First-principles data

## tetragonal TiTe (space group No. 129), two-dimensional (2D) nanosheet, N = 3 layers
rVV10 results
energy of cleavage: 0.57 J/m2

## CrTi2ZrN4 (space group R3m), (11-20) surface, 7.6 Å film
r2SCAN results
remark: doubtful
electron work function: 3.42 eV

## rhombohedral Na2InBiI6 (space group No. 146)
HSE06 results
calculated max. energy gap near EF: 2.208 eV
calculated gap between the highest occupied and lowest unoccupied levels: 2.208 eV

## trigonal Co4Ni3Cu3 (space group No. 156)
v2-sregTM results
DOS near EF (about ±0.4 eV): 0.879 states/eV per atom
near-EF spin polarization: -62.82 %
maximum atom-resolved spin moment: 1.760 μ_B

## cubic LiTaIrAl (space group No. 216), Ta_Li^×, 32-atom cell, chemical potentials of the pure elements
PBEsol results
defect formation enthalpy ΔHf: 2.22 eV

## HfAs (space group R3m), neutral C interstitial, 28-atom cell, Hf-rich
HSE06 results
remark: doubtful: it includes the strain energy of another functional's geometry
defect formation enthalpy ΔHf: 3.03 eV

## AgAlTe2, (010) slab, around 9 Å thick, {110} surface in the parent cubic setting, substitutional S on the outermost Te sites
TM results
ionization energy: 5.81 eV

## TaPt2Se5Te (space group Cm), S substituting for Te, 1 in 6
MACE-MPA-0 (machine-learned potential) results
remark: doubtful: it includes the strain energy of another functional's geometry
ΔE_sub: -0.37 eV

## orthorhombic Mg3Ga (space group No. 59), Hg_Ga, 1 in every 8 substituted
r²SCAN+D3(BJ)-ATM results
DOS near EF (about ±0.4 eV): 0.343 states/eV per atom

## tetragonal RuIr2NiAl4(110) surface (space group No. 99), t_film = 4.2 Å
r²SCAN+rVV10 results
electron work function: 4.95 eV

## monoclinic TiAl7 (space group No. 12), Ti_i^×, 32-site supercell
HSE06 results
DOS near EF (about ±0.4 eV): 0.372 states/eV per atom

## Hf3ZrSe6Te2 (space group P2/m), neutral Se interstitial, 24-atom cell
rVV10 results
DOS near EF (about ±0.4 eV): 0.144 states/eV per atom

## SrAg5In, (100) slab, about 7 Å thick, with lithium in place of the outermost silver
r2SCAN results
DOS near EF (about ±0.2 eV): 0.432 states/eV per atom

## cubic PdTl2F6(110) surface (space group No. 225), t_film = 9.0 Å
PBEsol results
ionization energy: 7.27 eV

## rhombohedral CdFeC2O6 (space group No. 148), B_C, 1 in every 8 substituted
PBEsol results
total spin magnetic moment of the cell: 17 μ_B
maximum atom-resolved spin moment: 3.720 μ_B

## Ni3ZnC (space group Pm-3m), Al substituting for Zn, 1 in 8
MN15-L results
DOS near EF (about ±0.4 eV): 0.628 states/eV per atom